{"compound": "Heusler Ni2MnSn", "method": "PBE+D3", "magnetization M [μ_B/atom]": 1.01, "observed": "saturation moment per atom 1.01 μB (L21)"}